Computed values

Ga$_4$AlP$_2$As$_3$ (No. 160), +1% equibiaxial strain in (0001) by HSE06 hybrid DFT => computed E$_{gap}$ 1.85 eV
CoGa4 (Im-3m) by DFT-LDA => mean atomic volume 16.0 Å^3/atom
boron nitride (BN), two-dimensional structure, uniaxial strain of +1.2% parallel to the shortest primitive vector by Tersoff (force field) => lowest optical-branch frequency at the BZ center (negative for an imaginary mode) 884.9 1/cm
zincblende zinc telluride, under biaxial strain of +3.6% in the (001) plane, other dimensions fixed by PBEsol+D3 => direction-averaged hole mass m$_h$ (harmonic mean) 0.122 m₀ [measured: unstrained ZnTe (zincblende, F-43m): hole mass 0.6 m_e]
TiWRu3Ni3 (Pmm2), +4.5% biaxial strain in the (100) plane by rSCAN => density of electronic states g(E) within roughly 0.2 eV on either side of the Fermi level 0.954 states/eV per atom
monoclinic InSe (C2/m), at 1 GPa by PBE+D3(BJ) => largest Se–ligand distance in the first coordination shell 2.732 Å, dilatation ΔV/V -3.516 %
cubic SrSnO3 (Pm-3m), -1% uniaxial strain along [001] by GGA-PBE (remark: without LO-TO splitting) => highest Γ-point phonon frequency 690 1/cm
Cs$_3$MnO$_3$ (No. 14) by PBE+U => mean atomic volume 24.9 Å^3/atom
Co2IrNiAs2 (P-62m), -2% biaxial strain in the (0001) plane by GGA-PBE => unit cell dimension a 6.296 Å, lattice parameter c 6.905 Å, volumetric mass density 10.90 g cm⁻³, mean NN distance 2.366 Å, smallest first-neighbour distance of cobalt 2.436 Å, largest Co–ligand distance in the first coordination shell 3.100 Å
calcium zirconate (CaZrO$_3$) (No. 156), -1% equibiaxial strain in (0001) by DFT-LDA => lattice strain Δd/d$_0$ of the (0001) planes 1.124 %
TiSi3O8 (P-4m2), -1% uniaxial strain along [001] by r2SCAN meta-GGA => ⟨ε$_⊥$⟩ 0.426 %
CsRbClI (No. 99) by GGA-PBEsol => formation enthalpy -1.79 eV per atom
Cu$_2$NiAg (No. 216) by EAM (force field) (remark: without LO-TO splitting) => highest Γ-point phonon frequency 213 1/cm
RbSn2PCl6 (P4/mmm) by PET-OMAD-S (machine-learned potential) => mean atomic volume 30.0 Å^3/atom
SnSi$_5$Ge$_6$ (No. 156), +1.5% equibiaxial strain in (0001) by GFN1-xTB (tight binding) => mean atomic volume 24.3 Å^3/atom
GaB$_3$SbAs$_3$ (No. 160), at the lattice parameters of GaB$_3$SbP$_3$ by HSE03 (remark: doubtful: the gap is so narrow that the bands may be crossed or inverted) => computed minimum vertical band gap 0.218 eV